At the HSE06@PBE level, tetragonal K₂PtBr₄ (potassium tetrabromoplatinate) (P4/mmm, no. 123) (-2% biaxial strain parallel to (001)) shows a calculated electronic band gap of 2.72 eV.
At the SevenNet-l3i5 (machine-learned potential) level, trigonal Zr₂TaC₂N (P3̄m1, no. 164) shows an average volume per atom of 12.2 Å3/atom.